Calculated properties

Formula  Symmetry  Theory  Density of states at the Fermi energy [per eV per atom]
Zr2Ni3Ir3  Pmmm  r2SCAN  0.47
Al2Cu3Pt3  No. 47  r2SCAN  0.22
La2MgZn16  No. 160  r2SCAN  0.22
As2La6S3Se  No. 12  r²SCAN+rVV10  0.41
Cu5Pd2Si  No. 55  r2SCAN  0.30
Sc6Au5Sn  Immm  r2SCAN  0.64
AuGeLu  No. 186  r2SCAN  0.11
AlCoIrY2  No. 44  r2SCAN  0.58